DFT results

Crystal	Symmetry	Theory	Calculated band-gap energy [eV]
MoNOF7	P-1, No. 2	r²SCAN+rVV10	3.20
Ag2HgGeS4	I-4, No. 82	HSE06 hybrid DFT	1.57
Ti2PoO6	C2, No. 5	HSE06 hybrid DFT	3.20
Bi2Ru2O7	Fd-3m	SCAN	0.00
ZrTiNb2O6N2	P-1, No. 2	DD-RSH-CAM with spin-orbit coupling	3.93
YBiO4	P2/c, No. 13	DD-r²SCANH with spin-orbit coupling	2.66
Rb4Re2O9	P1, No. 1	r²SCAN0	5.06
Sr4GeSiB4O14	P1, No. 1	HSE06 hybrid DFT	6.41